{"formula": "gas-phase reaction Si(CH2tBu)F3 → SiF3 + CH2tBu", "xc": "ωB97M-V//PBE0-D3(BJ)", "bond dissociation enthalpy at 298 K [kJ/mol]": 421.0, "Gibbs energy of reaction at 298 K and 1 bar [kJ/mol]": 364, "Gibbs energy of reaction at 500 K and 1 bar [kJ/mol]": 323, "Gibbs energy of reaction at 700 K and 1 bar [kJ/mol]": 283}
{"formula": "amorphous Al2O3 with 7.2×10¹⁴ OH/cm²", "case": "SiHCl3 adsorbed, cell footprint 1.11 nm², gas pressure set to 10 Pa", "xc": "transition-state theory on HSE06-D3(BJ)//r2SCAN+rVV10", "remark": "not checked against measurements; includes a surface proton's move; one patch of a glass that a learned potential made; the slab has a lower form", "log10 of the equilibrium fractional coverage by the intact molecule, ignoring reactions (250 °C)": -3.2}
{"formula": "bare Ge(100), with buckled dimers (p(2×2))", "case": "etch step CF4(g) → CF3 (on 1 Ge) + F (on 1 Ge) (CF4 breaking its C-F bond), 1.28 nm² cell", "xc": "transition-state theory on rev-vdW-DF2//r2SCAN+rVV10", "remark": "not checked against measurements", "log10 of the rate of crossing the barrier in s⁻¹ (from the gas at 1 Torr, per free site, 25 °C)": -17.9, "log10 of the rate of crossing the barrier in s⁻¹ (from the gas at 1 Torr, per free site, 250 °C)": -8.6, "log10 of the rate of crossing the barrier in s⁻¹ (from the gas at 1 Torr, per free site, 600 °C)": -3.4, "log10 of the rate constant of crossing the barrier in s⁻¹ (from the adsorbed state, 25 °C)": -9.9, "log10 of the rate constant of crossing the barrier in s⁻¹ (from the adsorbed state, 250 °C)": 0.0}
{"formula": "hydroxylated monoclinic HfO2(-111), with 2.3 terminal OH and 2.3 bridging OH per nm²", "case": "reaction O-H* + MoO2Cl2 → O-MoO2Cl* + HCl, 1.31 nm² cell", "xc": "r2SCAN+rVV10", "Bader charge of the reacting O atom at the transition state [e]": -1.17, "Bader charge of the reacting H atom at the transition state [e]": 0.61, "Bader charge of the reacting Mo atom at the transition state [e]": 2.67, "Bader charge of the reacting Cl atom at the transition state [e]": -0.70}
{"formula": "amorphous Si3N4 with 4.3 NH2 and 4.3 NH per nm²", "case": "HfCl4 adsorbed on a full inhibitor layer of benzotriazole (bound by benzotriazole + NH2* → C6H4N3* + NH3; 3.4 per nm²), 1.16 nm² cell", "xc": "transition-state theory on ωB97M-V//r2SCAN+rVV10", "remark": "not checked against measurements; one patch of a glass that a learned potential made; the slab has a lower form; with estimated vibrations", "Arrhenius activation energy of molecular desorption (250 °C) [eV]": 0.65, "log10 of the rate constant of molecular desorption in s⁻¹ (150 °C)": 8.7, "log10 of the rate constant of molecular desorption in s⁻¹ (250 °C)": 10.2, "log10 of the rate constant of molecular desorption in s⁻¹ (350 °C)": 11.2}
{"formula": "C2H2* dissociation to 2 CH* on the Co/Si termination of CoSi(100)", "xc": "harmonic transition-state theory on r2SCAN+rVV10//rev-vdW-DF2", "remark": "the same calculation in rev-vdW-DF2 missed its lab check on barriers; the slab's lower magnetic state isn't used", "log10 of the forward rate constant in s⁻¹ (200 °C)": 0.4, "log10 of the forward rate constant in s⁻¹ (300 °C)": 2.7, "log10 of the forward rate constant in s⁻¹ (400 °C)": 4.3, "log10 of the backward rate constant in s⁻¹ (300 °C, per site at unit coverages)": 0.9, "log10 of the reaction probability per collision from the gas (300 °C)": 0.0}
{"formula": "reduced-density amorphous InGaZnO4 (ρ = 5.53 g cm⁻³)", "case": "In atom (bonded to 6 O; 3.10 Å from the defect) at interstitial H (charge -1; as a hydroxyl; nearest metals In at 2.5 Å, Ga at 2.6 Å, In at 2.8 Å, In at 2.8 Å and Zn at 2.9 Å)", "xc": "LAK on r2SCAN geometries", "remark": "such values missed their lab check, which had only other elements; a learned potential made the glass; it may ionize in a larger cell; metals trap two of the electrons, and in HSE06 such forms are almost never as stable as charge +1", "quadrupole coupling C_Q of ¹¹⁵In [MHz]": -98}
{"formula": "Ru(0001) surface with a 1/4 ML p(2×2) oxygen adlayer in hcp hollow sites", "case": "surface Ru atom (bonded to 9 Ru, and to Xe of the adsorbate; 1.2 Å below the adsorbate-free surface's top heavy atom) beside reacted XeF2 (split into Xe (on Ru) and 2 × F (on Ru)), 0.99 nm⁻² coverage", "xc": "r2SCAN on r2SCAN+rVV10 geometries", "remark": "other products may be lower", "Bader charge of Ru (ground state) [e]": 0.02, "Bader charge of Ru (with the core hole, counting its charge) [e]": -0.26}
{"formula": "clean TiN(100)", "case": "surface Ti atom (bonded to 5 N and H; 0.1 Å below the adsorbate-free surface's top heavy atom) beside intact adsorbed SiHMe3, 0.86 nm⁻² coverage", "xc": "r2SCAN ΔSCF on r2SCAN+rVV10 geometries", "remark": "its lab check passed, but had no case like this", "core-level Ti 2p3/2 binding-energy shift (relative to the substrate's own line) [eV]": 0.05, "initial-state part of the Ti 2p3/2 shift (relative to the substrate's own line) [eV]": 0.11, "final-state (screening) part of the Ti 2p3/2 shift (relative to the substrate's own line) [eV]": -0.06}
{"formula": "N,N'-diisopropylacetamidine adsorbed on α-cristobalite SiO2(101) with 4.9 single silanols per nm²", "case": "associative (non-dissociative) adsorption at 0.61 nm⁻²", "xc": "ωB97M-V//r2SCAN+rVV10", "remark": "the same calculation in r2SCAN+rVV10 missed its lab check", "adsorption energy (negative if bound) [eV]": -1.19}
{"formula": "fourth intermediate in the aqueous cleavage of the Si-N bond of Si(NH2)2(OH)-NHSiH3 (a cluster model of silicon nitride) by water (helped by acetic acid)", "case": "3 further explicit waters, etchant at 1 mol/L, associative path; at this point: adduct", "xc": "B3LYP-D4/C-PCM", "Si-N distance (bond to the leaving group) [Å]": 1.770}
{"formula": "[Ru(C3H4N2)2(H2O)4]³⁺(aq)", "case": "octahedral, doublet, ligand bound by 2 ring N, protonated at ring N ×2; ligand, in any protonation state: imidazole", "xc": "B3LYP-D4/C-PCM with no outer waters", "O-H bond length of the most positive H [Å]": 0.973, "zero-point energy [kJ/mol]": 662.0, "coordination number of Ru": 6}